DFT results

TeSe5 [C2, #5]
functional: rev-vdW-DF2
remark: doubtful: the gap is so narrow that the bands may be inverted
average electron effective mass: 0.07 m0

Pb6S2Te3Se [Cm, #8]
functional: vdW-DF-cx
remark: doubtful
average electron effective mass: 0.13 m0

Ga3SeS2 [Cm], sheet, 2 layers
functional: HISS
remark: doubtful
average electron effective mass: 0.58 m0

ordered ZnSe0.5Te0.5 [Cm, #8]
functional: PBEsol
average electron effective mass: 0.09 m0

WMoS3Se [P2/m, #10], two-dimensional crystal, 1 ML
functional: LDA
average electron effective mass: 0.40 m0

RbGeF2Cl [P2_1/m, #11]
functional: vdW-DF-C09
average electron effective mass: 1.05 m0

BaSrB2F10 [Imm2, #44]
functional: r²SCAN
average electron effective mass: 0.56 m0

TlCdAsBr6 [P312, #149]
functional: PBEsol
average electron effective mass: 1.28 m0

Rb2KAt3 [P-3m1, #164]
functional: rev-vdW-DF2
average electron effective mass: 0.27 m0

InSbSSe2 [P3m1, #156]
functional: HSE06+D3(BJ)
average electron effective mass: 0.17 m0

MgSiPAs [Cc, #9]
functional: mTASK
average electron effective mass: 0.34 m0

LiNbOsSn [F-43m, #216]
functional: PBEsol
average electron effective mass: 0.36 m0

ordered Al2Se1.5S1.5 [Cm, #8]
functional: r2SCAN+rVV10
average electron effective mass: 0.54 m0

CdHgZn3Te5 [Cm, #8]
functional: r²SCAN
average electron effective mass: 0.08 m0

Cu2MoSe4 [I-42m, #121]
functional: optPBE-vdW
average electron effective mass: 1.20 m0

Li10CuAgO8 [C2/m, #12]
functional: PBEsol
remark: doubtful: two programs disagree under PBEsol
average electron effective mass: 1.15 m0

AgTeI [C2/m, #12]
functional: r²SCAN
remark: doubtful
average electron effective mass: 0.25 m0

ZnCd4Se2S3 [C2, #5]
functional: LDA
average electron effective mass: 0.08 m0

ZrS2 [R-3m, #166], two-dimensional crystal, 4 monolayers
functional: vdW-DF3-opt1
average electron effective mass: 0.43 m0

CsHgTlCl6 [P312, #149]
functional: rev-vdW-DF2
average electron effective mass: 0.81 m0

Ca2SnTe3 [P-3m1]
functional: PBEsol
average electron effective mass: 0.42 m0

In3Al2SbAs4 [Cm, #8]
functional: r²SCAN
average electron effective mass: 0.06 m0

Cd5ZnS4TeSe [Pm]
functional: PBEsol
average electron effective mass: 0.08 m0

Cs2HgClBr3 [Immm, #71]
functional: BEEF-vdW
average electron effective mass: 0.56 m0

BaScCuTe3 [P21/m]
functional: HISS+SOC
average electron effective mass: 0.45 m0

Ga3B2NP4 [R3m]
functional: HISS+SOC
average electron effective mass: 0.26 m0

RbMgIrCl6 [P312, #149]
functional: TASK
remark: doubtful
average electron effective mass: 7.34 m0

CuSnSbSe3 [P21/m]
functional: SCAN+rVV10
average electron effective mass: 0.22 m0

ordered GaTe0.5Se0.5 [Pnma, #62], two-dimensional crystal, 1 ML
functional: HSE06+D3
average electron effective mass: 0.19 m0

LaTaN2O [Fmmm, #69]
functional: mBJ
remark: doubtful
average electron effective mass: 0.35 m0

Hg2Zn3Se2STe2 [Cm, #8]
functional: r²SCAN
average electron effective mass: 0.06 m0

Ga3AlP2SbAs [P1, #1]
functional: r²SCAN
average electron effective mass: 0.14 m0